{"formula": "Pd₈GaSb₂", "sg": "Immm", "xc": "r2SCAN", "ε1 at 633 nm": -6.8, "imaginary part of the relative permittivity at 633 nm": 19}
{"formula": "Sc₃Os₂Al", "sg": "P4/mmm", "xc": "r2SCAN", "ε1 at 633 nm": 9.9, "imaginary part of the relative permittivity at 633 nm": 17}
{"formula": "Zr₁₂In₃Ga", "sg": "P4/mmm", "xc": "r2SCAN", "ε1 at 633 nm": -1.6, "imaginary part of the relative permittivity at 633 nm": 21}
{"formula": "Pd₈Ga₂B", "sg": "C2/m", "xc": "r2SCAN", "ε1 at 633 nm": -5.4, "imaginary part of the relative permittivity at 633 nm": 19}
{"formula": "Zr2Pd2CuAgIn2", "sg": "P-4m2", "xc": "r2SCAN", "ε1 at 633 nm": 0.20, "imaginary part of the relative permittivity at 633 nm": 13}
{"formula": "HfNb5", "sg": "Cmmm", "xc": "r2SCAN", "ε1 at 633 nm": -6.7, "imaginary part of the relative permittivity at 633 nm": 14}
{"formula": "NiAlSi", "sg": "Pnma", "xc": "r2SCAN", "ε1 at 633 nm": 0.11, "imaginary part of the relative permittivity at 633 nm": 5.0}
{"formula": "TmAsS", "sg": "Pnma", "xc": "r2SCAN", "ε1 at 633 nm": -1.5, "imaginary part of the relative permittivity at 633 nm": 12}
{"formula": "Sr₂Pt₄CuP₃", "sg": "P-4m2", "xc": "r2SCAN", "ε1 at 633 nm": 1.7, "imaginary part of the relative permittivity at 633 nm": 16}
{"formula": "BaSrRhCu", "sg": "R3m", "xc": "r2SCAN+rVV10", "ε1 at 633 nm": 0.90, "imaginary part of the relative permittivity at 633 nm": 14}
{"formula": "Sc₂Ag", "sg": "Cmcm", "xc": "r2SCAN", "ε1 at 633 nm": -2.4, "imaginary part of the relative permittivity at 633 nm": 14}
{"formula": "La3Ni2Sn7", "sg": "Cmmm", "xc": "r2SCAN", "ε1 at 633 nm": -1.9, "imaginary part of the relative permittivity at 633 nm": 20}
{"formula": "In₃Sn", "sg": "C2/m", "xc": "r2SCAN", "ε1 at 633 nm": -42, "imaginary part of the relative permittivity at 633 nm": 21}
{"formula": "YNbSi", "sg": "P4/nmm", "xc": "r2SCAN", "ε1 at 633 nm": 7.5, "imaginary part of the relative permittivity at 633 nm": 19}
{"formula": "NiRuIn2", "sg": "P4/mmm", "xc": "r2SCAN", "ε1 at 633 nm": -2.1, "imaginary part of the relative permittivity at 633 nm": 14}
{"formula": "Sc5Pd2Pt5", "sg": "C2/m", "xc": "r2SCAN", "ε1 at 633 nm": -6.0, "imaginary part of the relative permittivity at 633 nm": 14}
{"formula": "AuSc₆Se₃S₂", "sg": "C2/m", "xc": "r2SCAN", "ε1 at 633 nm": -4.9, "imaginary part of the relative permittivity at 633 nm": 9.4}
{"formula": "Cu₄Ag₃", "sg": "I4/mmm", "xc": "r2SCAN", "ε1 at 633 nm": -13, "imaginary part of the relative permittivity at 633 nm": 5.1}
{"formula": "BaHg₂", "sg": "P6/mmm", "xc": "r2SCAN", "ε1 at 633 nm": -6.5, "imaginary part of the relative permittivity at 633 nm": 11}
{"formula": "Sr₂MgPd₄As₃", "sg": "P-4m2", "xc": "r2SCAN", "ε1 at 633 nm": -4.4, "imaginary part of the relative permittivity at 633 nm": 11}
{"formula": "Sc₃Bi₂Te", "sg": "C2/m", "xc": "r2SCAN+rVV10", "ε1 at 633 nm": 9.1, "imaginary part of the relative permittivity at 633 nm": 12}
{"formula": "PtZnGe", "sg": "P4/nmm", "xc": "r2SCAN", "ε1 at 633 nm": -6.6, "imaginary part of the relative permittivity at 633 nm": 15}
{"formula": "La2PdAu3Al4", "sg": "P-4m2", "xc": "r2SCAN", "ε1 at 633 nm": -4.5, "imaginary part of the relative permittivity at 633 nm": 12}
{"formula": "Ta₂MnRh", "sg": "P4/mmm", "xc": "r2SCAN", "ε1 at 633 nm": 6.9, "imaginary part of the relative permittivity at 633 nm": 29}